Simulation summary

GeSi3O8 (P3m1) was studied in r²SCAN, where its computed smallest direct gap equals 5.337 eV.
ordered Cd0.5Zn0.5S (Pm) was studied in RPBE, where its computed smallest direct gap equals 1.552 eV.